* polar orthorhombic (Pca21) Hf₀.₅Zr₀.₅O₂ with Mg on 3.12% of the cation sites and compensating vacancies on 1.56% of the O sites, (001) film at -3% biaxial strain, one quasi-random Zr16Hf15MgO63 cell, lowest unconstrained path found for polarization reversal in 32 formula units: r2SCAN+rVV10 (remark: not checked against measurements; the path passes a structure below both polar states) polarization reversal barrier 26.0 meV per formula unit
* polar orthorhombic (Pca21) HfO₂ with Al on 6.25% of the cation sites and compensating vacancies on 1.56% of the O sites, (111) film at 0% biaxial strain, one quasi-random Hf30Al2O63 cell, lowest unconstrained path found for polarization reversal in 32 formula units: DFT (LDA) (remark: not checked against measurements) polarization reversal barrier 44.7 meV per formula unit
* wurtzite AlN with Mg on 12.5% of the cation sites and Hf on 12.5% of the cation sites, stress-free, one quasi-random Al36Mg6Hf6N48 cell, lowest unconstrained path found for polarization reversal in 48 formula units: DFT-r2SCAN (remark: not checked against measurements) polarization reversal barrier 63.4 meV per formula unit
* polar orthorhombic (Pca21) ZrO₂ with Lu on 6.25% of the cation sites and compensating vacancies on 1.56% of the O sites, stress-free, one quasi-random Zr30Lu2O63 cell, lowest unconstrained path found for polarization reversal in 32 formula units: DFT (LDA) (remark: not checked against measurements) polarization reversal barrier 21.8 meV per formula unit